We ran r²SCAN+rVV10 on GaNi in #191 and found that its energy relative to competing phases is 11 meV per atom and its density of states at the Fermi level is 0.36 per eV per atom.